With optB88-vdW, we obtain for trigonal PdTeSe in P3m1 a density of states within about 0.4 eV of the Fermi level of 0.465 states/eV per atom. Calculations on the neutral titanium vacancy in trigonal MoTiSe2Te2 in P3m1 (24-atom supercell) with rev-vdW-DF2 yield a density of states within about 0.4 eV of the Fermi level of 0.327 states/eV per atom. With LAK, we obtain for substitutional carbon on the nitrogen site (site 3 of 5) in orthorhombic ordered Ta0.2Nb0.8N in Amm2 (20% C doping) a density of states within about 0.4 eV of the Fermi level of 0.327 states/eV per atom. Calculations on hexagonal intermetallic PaPt3 in P63/mmc with PBEsol yield a density of states within about 0.4 eV of the Fermi level of 0.564 states/eV per atom. With PBE, we obtain for monoclinic Sn2Cu2AgAu2Pd in Pm a density of states within about 0.4 eV of the Fermi level of 0.333 states/eV per atom and an energy of mixing from Pd3AgCu2Sn2 and Au3AgCu2Sn2 in the Pm structure of -6.797 meV/atom. With revTPSS, we obtain for substitutional bismuth on the ruthenium site in tetragonal RuO2 (ruthenium dioxide) in P42/mnm (12.5% Bi doping) a density of states within about 0.4 eV of the Fermi level of 0.593 states/eV per atom. With LDA, we obtain for the neutral palladium vacancy (4-fold site) in trigonal Pd2Si (palladium silicide) in P31m (27-atom supercell) a density of states within about 0.4 eV of the Fermi level of 0.220 states/eV per atom. Calculations on fluorite-type PtAl2 in Fm-3m with PBEsol yield a density of states within about 0.4 eV of the Fermi level of 0.395 states/eV per atom. Calculations on MoGeSi in Pmn21 with PW91 yield a density of states within about 0.4 eV of the Fermi level of 0.119 states/eV per atom. Calculations on substitutional lead on the indium site in tetragonal ordered In0.5Ga0.5Te in P4/mmm (12.5% Pb doping) with PBE yield a density of states within about 0.4 eV of the Fermi level of 0.430 states/eV per atom. With r²SCAN, we obtain for a neutral aluminum interstitial in trigonal intermetallic PdNiAl3 in P3m1 (30-atom supercell) a density of states within about 0.4 eV of the Fermi level of 0.215 states/eV per atom. Calculations on substitutional sulfur on the selenium site in trigonal PtSeTe in P3m1 (1 of 9 replaced) with PBE yield a density of states within about 0.4 eV of the Fermi level of 0.322 states/eV per atom. Calculations on MgCu2 in Fd-3m with LDA yield a density of states within about 0.4 eV of the Fermi level of 0.403 states/eV per atom. Calculations on substitutional gallium on the silicon site (site 4 of 5) in trigonal ordered Sn0.375Si0.625 in P3m1 (1 of 20 replaced) with PBE yield a density of states within about 0.4 eV of the Fermi level of 0.179 states/eV per atom. Calculations on Nb5VN6 in P-6 with LDA yield a density of states within about 0.4 eV of the Fermi level of 0.229 states/eV per atom. With LDA, we obtain for monoclinic W2As2IBr in Pm a density of states within about 0.4 eV of the Fermi level of 0.499 states/eV per atom. With PBEsol, we obtain for substitutional carbon on the nitrogen site (next to 6 Ta) in hexagonal tantalum tungsten nitride (Ta2W3N5) in P-6m2 (6.67% C doping) a density of states within about 0.4 eV of the Fermi level of 0.371 states/eV per atom. Calculations on CsBiO3 in Pm-3m with PBEsol yield a density of states within about 0.4 eV of the Fermi level of 0.457 states/eV per atom, a shear modulus (Hill average) of 66.36 GPa, a Young's modulus (Hill average) of 159.2 GPa, an elastic constant C11 of 193.1 GPa, an elastic constant C12 of 36.10 GPa and an elastic constant C44 of 59.30 GPa. With PBEsol, we obtain for orthorhombic intermetallic Fe2PtPd in Cmmm a density of states within about 0.4 eV of the Fermi level of 0.756 states/eV per atom, a spin polarisation near the Fermi level of -43.16 %, a shear modulus (Hill average) of 98.31 GPa, a Young's modulus (Hill average) of 255.9 GPa, a largest spin moment on one atom of 2.860 μB and a Poisson's ratio (Hill average) of 0.301. With PBEsol, we obtain for the neutral nickel vacancy in trigonal intermetallic MnFeNi in P3m1 (27-atom supercell) (remark: doubtful: the cells may be in different spin or electronic states, so their differences needn't come from the stated change) a density of states within about 0.4 eV of the Fermi level of 1.394 states/eV per atom. Calculations on a neutral vanadium-on-antimony antisite in cubic vanadium aluminum antimonide (V6AlSb) in Pm-3 (32-atom supercell) with vdW-DF yield a density of states within about 0.4 eV of the Fermi level of 1.273 states/eV per atom. With vdW-DF, we obtain for trigonal NbWS3Te in P3m1 (remark: doubtful) a density of states within about 0.4 eV of the Fermi level of 0.482 states/eV per atom. Calculations on substitutional lutetium on the yttrium site in monoclinic magnesium yttrium boride (Mg2YB6) in P2/m (1 of 4 replaced) with PBEsol yield a density of states within about 0.4 eV of the Fermi level of 0.202 states/eV per atom. With PBEsol, we obtain for a neutral molybdenum-on-tungsten antisite (next to 4 Mo and 4 W) in monoclinic ordered W0.375Mo0.625 in C2/m (32-atom supercell) a density of states within about 0.4 eV of the Fermi level of 0.588 states/eV per atom. With revTPSS, we obtain for Ta2MoSiN2 in Amm2 a density of states within about 0.4 eV of the Fermi level of 0.357 states/eV per atom. Calculations on substitutional ruthenium on the iridium site in orthorhombic iridium platinum silicide (IrPtSi2) in Pmn21 (12.5% Ru doping) with r²SCAN (remark: doubtful: the average over energy may be far from the value at the Fermi level itself, and can even change the other way) yield a density of states within about 0.4 eV of the Fermi level of 0.149 states/eV per atom. With PBEsol, we obtain for a neutral Al vacancy in CuIrAl in Pmmm (24-atom cell) a density of states within about 0.4 eV of the Fermi level of 0.428 states/eV per atom. With PBE, we obtain for ReO3 in P6322 (under +1.5% of biaxial strain in the (0001) plane) a density of states within about 0.4 eV of the Fermi level of 0.277 states/eV per atom. With r²SCAN, we obtain for YTh3P8 in Pm a density of states within about 0.4 eV of the Fermi level of 0.365 states/eV per atom. Calculations on monoclinic titanium tungsten nitride (Ti2WN3) in C2/m with PBE yield a density of states within about 0.4 eV of the Fermi level of 0.472 states/eV per atom. Calculations on trigonal Sn8Ge4PbSi3 in P3m1 with r²SCAN yield a density of states within about 0.4 eV of the Fermi level of 0.182 states/eV per atom and an energy of mixing from Sn2GeSi and Sn2GePb in the P3m1 structure of -3.206 meV/atom. With SCAN, we obtain for Ga substituting for Ge in Pd2GeSi in Pmn21 (25% Ga) a density of states within about 0.4 eV of the Fermi level of 0.267 states/eV per atom.